DFT results

At the rev-vdW-DF2 level, orthorhombic yttrium orthoaluminate shows a compression modulus of 198 GPa. In experiments on YAlO3 (Pnma), the bulk modulus is 192 GPa.